Computed values

| Compound | Space group | Case | Theory | Remark | S (600 K, doping 1e+18 cm⁻³) [μV K⁻¹] | S (600 K, doping 1e+19 cm⁻³) [μV K⁻¹] | S (600 K, doping 1e+20 cm⁻³) [μV K⁻¹] | S (600 K, doping 1e+21 cm⁻³) [μV K⁻¹] |
|---|---|---|---|---|---|---|---|---|
| CuAu-ordered CuInS2 | - | positive charge carriers (holes) | r2SCAN with spin–orbit coupling | The undoped crystal's own electrons and holes change the coefficient by 10 μV/K or more up to 10¹⁹ per cm³ at 600 K and up to 10²⁰ at 900 K, and the second set's often at heavier doping and lower temperature too. Those values, of which some even have their sign reversed, hang on the gap, and on giving electrons and holes the same relaxation time. r2SCAN usually makes a gap too narrow. HSE06 gives these bands a gap of 1.12 eV | -107 | 403 | 309 | 136 |
| orthorhombic Hf2N2S | Immm | conduction-band electrons | r2SCAN with spin–orbit coupling | - | -635 | -438 | -252 | -122 |
| hexagonal MoS4Se4W3 | P-6m2 | positive charge carriers (holes) | r2SCAN with spin–orbit coupling | The undoped crystal's own electrons and holes change the coefficient by 10 μV/K or more up to 10¹⁹ per cm³ at 900 K, and the second set's often at heavier doping and lower temperature too. Those values hang on the gap, and on giving electrons and holes the same relaxation time. r2SCAN usually makes a gap too narrow. HSE06 gives these bands a gap of 0.96 eV | 516 | 329 | 158 | 66 |
| monoclinic Ge3SeTe2 | C2/m | positive charge carriers (holes) | HSE06 with spin–orbit coupling | - | 318 | 234 | 158 | 65 |